{"formula": "AgLuF₄", "sg": "Pnma", "xc": "HSE06", "calculated band gap [eV]": 4.26}
{"formula": "CoVO(PO4)", "sg": "C2/c", "xc": "r2SCAN", "volume [Å³ per atom]": 11.0}
{"formula": "β-HgAg₂I₄", "xc": "r2SCAN+D4", "energy of formation [eV per atom]": -0.31}
{"formula": "LiMgVO4", "sg": "I-4", "xc": "r2SCAN+D3", "energy of formation [eV per atom]": -2.64}